First-principles data

crystal, functional, shortest bond from adsorbate F to surface Mo [Å], shortest bond from adsorbate C to surface Mo [Å], longest F-C bond length within the adsorbate [Å]
CF3 on Mo(110), rev-vdW-DF2, 2.39, 2.23, 1.45